r²SCAN run on bare silicon (100) with p(2×2) dimer buckling, one impact of a neutral 25 eV Ar atom, incident along the normal, aimed at a point 0.1 Å from the highest Si atom, on a line that passes 0.10 Å from Si at the top and 1.82 Å from Si 1.4 Å below the top, slab at 0 K, at the moment of the greatest force on the projectile (remark: not checked against measurements; one trajectory, not a mean) finished: PE vs. resting slab + distant projectile = 9.76 eV
RPBE on r2SCAN geometries run on (0001)-oriented graphite, one impact of a neutral 5 eV Ar atom, incident at 60° from the normal, on a line that passes 1.38 Å from C at the top and 1.31 Å from C at the top, slab at 0 K, at the moment of the greatest force on the projectile (remark: not checked against measurements; one trajectory, not a mean) finished: PE vs. resting slab + distant projectile = 1.10 eV
r2SCAN+rVV10 on r2SCAN geometries run on clean (111) surface of platinum, one impact of a neutral 4 eV Xe atom, incident at 45° from the normal, on a line that passes 1.09 Å from Pt at the top and 1.00 Å from Pt at the top, slab at 0 K, at the moment of the greatest force on the projectile (remark: not checked against measurements; one trajectory, not a mean) finished: PE vs. resting slab + distant projectile = 1.51 eV
r2SCAN+rVV10 on r2SCAN geometries run on clean (110) surface of tungsten, one impact of a neutral 15 eV Ar atom, incident along the normal, aimed at a point 0.1 Å from the middle of the widest gap between the top atoms, on a line that passes 1.57 Å from W at the top and 1.73 Å from W at the top, slab at 0 K, at the moment of the greatest force on the projectile (remark: not checked against measurements; one trajectory, not a mean) finished: PE vs. resting slab + distant projectile = 11.96 eV
PBEsol on r2SCAN geometries run on fluorinated monoclinic HfO2(-111), with 18.3 F per nm², one impact of a neutral 15 eV Ar atom, incident along the normal, aimed at a point 0.1 Å from the highest atom, which is F, on a line that passes 0.08 Å from F 1.8 Å above the top and 0.69 Å from Hf at the top, slab at 0 K, at the moment of the greatest force on the projectile (remark: not checked against measurements; one trajectory, not a mean) finished: PE vs. resting slab + distant projectile = 7.75 eV
PBEsol on r2SCAN geometries run on rearranged form of amorphous SiO2 with F, one impact of a neutral 25 eV Ar atom, incident along the normal, on a line that passes 0.56 Å from F 1.4 Å below the top and 0.92 Å from Si 2.3 Å below the top, slab at 0 K, at the moment of the greatest force on the projectile (remark: not checked against measurements; one trajectory, not a mean; a learned potential made the glass) finished: PE vs. resting slab + distant projectile = 8.06 eV
r²SCAN run on single layer of MoS₂, one impact of a neutral 75 eV Ar atom, incident along the normal, aimed at a point 0.1 Å from the middle of the widest gap between the top atoms, on a line that passes 1.73 Å from S at the top and 1.87 Å from S at the top, slab at 0 K, at the moment of the greatest force on the projectile (remark: not checked against measurements; one trajectory, not a mean) finished: PE vs. resting slab + distant projectile = 13.06 eV
PBEsol on r2SCAN geometries run on bare Mo(110), one impact of a neutral 15 eV Ar atom, incident along the normal, aimed at a point 0.1 Å from the middle of the widest gap between the top atoms, on a line that passes 1.56 Å from Mo at the top and 1.72 Å from Mo at the top, slab at 0 K, at the moment of the greatest force on the projectile (remark: not checked against measurements; one trajectory, not a mean) finished: PE vs. resting slab + distant projectile = 9.27 eV